HfS4Zr (P2/m), [010] axis strained uniaxially by -3%; HSE06+D3; maximum distance from Zr to its first-shell neighbors: 2.564 Å; mean transverse strain ε_trans: 0.571 %